DFT results

Hf6NiSn2 [P-62m, No. 189]; Ziman's formula (on r²SCAN's electron-phonon coupling, with PBEsol's spin-orbit correction); temperature coefficient of the phonon-limited resistivity at 300 K (r2SCAN, with any spin-orbit correction) 0.346 % per K
Al2SiS (110) surface [I-42d, No. 122]; DFT (r2SCAN); surface energy γ 0.83 J/m²